Calculated properties

Si hop via Si⁰-Si²⁺-O at a thick, -3.0%-strained Si(001)/SiO2 interface (model A, entry #18, 2.41 Å Si-Si bond, 135° Si-O-Si angle) by HSE06 (CP2K, on relaxed structures, arrangements: 3, auxiliary basis: admm-tz2p) => energy change in the hop 0.270 eV